Calculated properties

formula, system, method, remark, "core-level C 1s binding energy (from the vacuum level of the adsorbate-free surface, calibrated to one measured line) [eV]"
TMS-functionalized α-cristobalite SiO2(101) with 2.4 O-TMS and 2.4 OH per nm², "C atom (in a molecule with no bond to the surface; bonded to 2 H and 2 C; one of 2 alike) of intact adsorbed BuPO3H2, adsorption density 0.61 nm⁻²", HSE06 ΔSCF on r²SCAN+rVV10 geometries, "its lab check passed, but had no case like this; one of several forms of this termination", 290.14